Computed values

LiBSiS4 [I-4]
functional: SevenNet-l3i5 (machine-learned potential)
formation energy: -0.72 eV/atom